DFT results

compound; space group; case; functional; remark; theoretical widest gap near the Fermi level [eV]; theoretical gap between filled and empty levels [eV]
tetragonal BrCsIRb; #123; point defect Te(I), with 25% tellurium; r²SCAN; doubtful: this method may have relaxed the cell to another structure than the given one; 3.258; 0.000
Ga3AlSb4; C2221; neutral Ga vacancy (site 2 of 2), 32-atom cell; HSE06; -; 0.575; 0.000